When the (2-1-11) face of trigonal Bi₂SrO₆ in P-31m, No. 162 is calculated with r2SCAN meta-GGA, the surface energy is 0.8 J/m2. We ran r2SCAN+rVV10 on the (131) face of monoclinic Sc₆As₅Te in C2/m, No. 12 and found that its surface energy is 0.8 J/m2. When the (10-12) face of trigonal Na₂SO₃ in P-3, No. 147 is calculated with r2SCAN meta-GGA, the surface energy is 0.4 J/m2. We ran r2SCAN+U on the (1-11) face of triclinic BiNiO₅As in P-1, No. 2 and found that its surface energy is 0.7 J/m2. When the (110) surface of Pt2SeS in P-4m2 is calculated with r2SCAN meta-GGA, the surface energy is 1.0 J/m2. When the (0001) surface of Sr2Bi2S5 in P-3m1 is calculated with r2SCAN meta-GGA, the surface energy is 0.0 J/m2. We ran r2SCAN meta-GGA on the (001) face of tetragonal RuTa in P4/mmm, No. 123 and found that its surface energy is 2.6 J/m2. We ran r2SCAN+rVV10 on the (001) surface of Cu2CdGeTeS3 in Cm (remark: may be polar) and found that its surface energy is 0.9 J/m2. We ran r2SCAN+rVV10 on the (11-1) face of monoclinic CsSbI₄ in C2/c, No. 15 and found that its surface energy is 0.2 J/m2. We ran r2SCAN meta-GGA on the (013) face of orthorhombic Cu₃Pd₂Pr in Imm2, No. 44 and found that its surface energy is 1.4 J/m2. We ran r2SCAN meta-GGA on the (11-2) surface of Mn4FeGa in C2/m and found that its surface energy is 1.7 J/m2. When the (11-1) face of monoclinic HgCu₂GeTe₂Se₂ in C2, No. 5 is calculated with r2SCAN+rVV10, the surface energy is 0.5 J/m2.